Na2SrBr4 [C2/m]; r2SCAN meta-GGA; average distance from Na to its 4 nearest neighbors: 2.902 Å
Ba4NaCuO6 [C2/m]; r2SCAN meta-GGA; average distance from Na to its 4 nearest neighbors: 2.309 Å; average distance from Cu to its 4 nearest neighbors: 1.861 Å
NaAgIn2Se3Te [P1]; HSE06 hybrid DFT; average distance from Na to its 4 nearest neighbors: 2.883 Å